DFT results

PBEsol gives B₂Te₅ (I4/m) a volume per atom of 25.4 Å³ per atom.

LDA gives NiAs-type platinum monobismuthide (P6₃/mmc) a density of states within about 0.2 eV of the Fermi energy of 0.447 states/eV per atom and a mean Fermi speed of 9.111 10⁵ m/s.

Measurements on unstrained SnCsI2Br (phase not stated) find an optical gap of 1.37 eV (Tauc plot). PBE+D3 predicts that SnCsI₂Br perovskite (P4/mmm) (+1.5% [100] uniaxial strain) (remark: doubtful: the gap is so narrow that the bands may be crossed or inverted) has a calculated band gap E_g of 0.13 eV.

PBEsol gives Sr3InNbO7 (I4mm) a volume per atom of 14.3 Å³ per atom.

PBE+D3(BJ) predicts that ordered W₀.₂₅Mo₀.₇₅S₁.₅Se₀.₅ (Cm) (under 2 GPa pressure) has a hole conductivity effective mass (directional harmonic mean) of 0.700 m_0.

PBE+D3(BJ) predicts that ordered Sn₀.₅Si₀.₅C (P6₃mc) has a calculated band gap E_g of 1.08 eV.

PBE+U predicts that LiFeTiO4 (Imma) has a formation enthalpy of -2.63 eV per atom.

MACE-MPA-0 (machine-learned potential) predicts that CaZrP2 (R-3m) has a compression modulus of 77 GPa.

PBEsol predicts that ScGa₂N₃ (P3m1) has a calculated minimum direct band gap of 2.085 eV.

PET-MAD-S 1.6 (machine-learned potential) predicts that Ge₇C (P3m1) has a compression modulus of 77 GPa.

PBE gives In₃PAs₂ (P3m1) (ε_biax = +3% in the (0001) plane, all other strains zero) an average nearest-neighbor distance of 2.667 Å, a minimum first-shell coordination distance d_min of P of 2.609 Å and a longest P bond length in the first coordination shell of 2.682 Å.

PBEsol predicts that In₂TlP₃ (P3m1) (uniaxial strain ∥ [11̄00]: +4.5%, transverse dimensions constant) has a strain energy per atom of 16.77 meV/atom and a stress along the uniaxial loading direction (positive for tension) of 4.491 GPa.

PBE predicts that hafnium germanate (P4̄m2) (under 3 GPa pressure) (remark: doubtful) has a hole conductivity effective mass (directional harmonic mean) of 1.630 m_0.

PBE gives InSc₂N₃ (I4/mmm) a cell length a of 3.236 Å, a c-axis length of 13.83 Å, a theoretical density of 5.657 g/cc, an average nearest-neighbor distance of 2.238 Å, a minimum first-shell coordination distance d_min of Sc of 2.212 Å and a longest Sc bond length in the first coordination shell of 2.328 Å.

LDA predicts that aluminum orthoniobate (Cmmm) has a cell length a of 6.340 Å, a unit-cell parameter b of 6.448 Å, a c-axis length of 2.961 Å, a theoretical density of 5.045 g/cc, an average nearest-neighbor distance of 1.924 Å and a minimum first-shell coordination distance d_min of Nb of 1.953 Å.

PBE predicts that HfWO5 (Pmn21) (-2.4% uniaxial strain along [100]) has a calculated minimum direct band gap of 1.016 eV.